Simulation summary

DFT-PBEsol gives the (100) surface of ZnSr₂NAs (P2₁/m) (13.0 Å thin film) a surface energy of 0.62 J/m².
DFT-HSE06 gives the (110) surface of Sr-Mg-In compound Sr₅MgIn₄ (P4/mmm) (11.4 Å thin film) (remark: doubtful: it includes the strain energy of another functional's geometry) a surface energy of 0.54 J/m².
optB88-vdW gives the (100) surface of TiTa₂Si₂ (titanium tantalum silicide) (P4/mbm) (13.2 Å thin film) (remark: doubtful: it includes the strain energy of another functional's geometry) a surface energy of 2.88 J/m².
DFT-PBEsol gives the (100) surface of Si₇C (I4̄2m) (5.2 Å thin film) a surface energy of 1.53 J/m².
DFT-PBEsol gives the (100) surface of In-Ga-Al compound InGa₄Al (C2/m) (13.5 Å thin film) a surface energy of 0.55 J/m².
DFT-r2SCAN predicts that the (0001) surface of Fe₃Co₄Ge₂ (iron cobalt germanide) (P3̄m1) (22.1 Å thin film) has a surface energy of 2.35 J/m².
DFT-r2SCAN predicts that the (101̄0) surface of MgRuAs (magnesium ruthenium arsenide) (P6̄2m) (11.6 Å thin film) has a surface energy of 1.45 J/m².
DFT-PBEsol predicts that the (101̄0) surface of Be-Ru compound Be₂Ru (P6₃/mmc) (7.5 Å thin film) has a surface energy of 3.21 J/m².
PET-MAD-S 1.6+D3(BJ) (machine-learned potential) gives the (010) surface of CsMgTlTe₂ (cesium magnesium thallium telluride) (C2/m) (9.4 Å thin film) a surface energy of 0.36 J/m².
DFT-r2SCAN gives the (100) surface of Ti-Cu-Bi compound Ti₄CuBi₂ (I4/mcm) (10.5 Å thin film) a surface energy of 1.33 J/m².
r²SCAN+rVV10 predicts that the (010) surface of Ti3Ru (Immm) (4.4 Å film) has a surface energy of 2.37 J/m².
SevenNet-l3i5 (machine-learned potential) predicts that the (110) surface of Nb-W-Mo compound NbW₃Mo₂ (Imma) (6.1 Å thin film) has a surface energy of 3.90 J/m².
DFT-r2SCAN predicts that the (101̄0) surface of Cu-Sn compound Cu₃Sn (P6₃/mmc) (14.3 Å thin film) has a surface energy of 0.97 J/m².
DFT-HSE06 predicts that the (001) surface of Ca-Cu-In compound CaCu₂In (Pmma) (7.2 Å thin film) (remark: doubtful: it includes the strain energy of another functional's geometry) has a surface energy of 0.70 J/m².
DFT-r2SCAN gives the (100) surface of GaAlBAs3 (Imm2) (3.8 Å film) a surface energy of 0.60 J/m².
r²SCAN+SOC predicts that the (001) surface of PdTeI (P4₂/mmc) (5.6 Å thin film) (remark: doubtful: it includes the strain energy of another functional's geometry) has a surface energy of 0.22 J/m².
r²SCAN+rVV10 predicts that the (010) surface of GaAl4P2Sb3 (Cm) (8.3 Å film) (remark: doubtful: it includes the strain energy of another functional's geometry) has a surface energy of 0.79 J/m².
DFT (LDA) gives the (100) surface of Au-Ag-Zn compound Au₂Ag₃Zn₆ (C2/m) (18.7 Å thin film) (remark: doubtful: it includes the strain energy of another functional's geometry) a surface energy of 0.96 J/m².
rev-vdW-DF2 predicts that the (100) surface of CoPt3Ni2 (C2/m) (6.5 Å film) (remark: doubtful: it includes the strain energy of another functional's geometry) has a surface energy of 1.94 J/m².
DFT-PBEsol gives the (010) surface of Mg₂Ta₂O₇ (magnesium tantalum oxide) (P1̄) (5.1 Å thin film) a surface energy of 0.84 J/m².
PET-OMat-S (machine-learned potential) gives the (010) surface of Co-Ni compound Co₄Ni (Immm) (3.5 Å thin film) a surface energy of 2.52 J/m².
MACE-MPA-0 (machine-learned potential) gives the (100) surface of La3Cu2Zn7 (C2/m) (8.8 Å film) a surface energy of 0.90 J/m².
PET-OMAD-S (machine-learned potential) gives the (110) surface of Sc4TiN5 (I4/mmm) (8.8 Å film) a surface energy of 1.31 J/m².
r²SCAN+SOC predicts that the (010) surface of Zr2Mo3Ge4 (P21/c) (10.2 Å film) (remark: doubtful: it includes the strain energy of another functional's geometry) has a surface energy of 1.89 J/m².